According to PBE, PtPb4 (P4/nbm) (at 3 GPa) has a calculated band gap of 0.00 eV. In the lab, PtPb4 (tetragonal, related to C16, P4/nbm) at ambient pressure shows a band gap of 0 eV (a metal, no gap).
At the HSE06@PBE level, In2Al2PAs3 (Cm) shows a calculated band gap of 1.59 eV.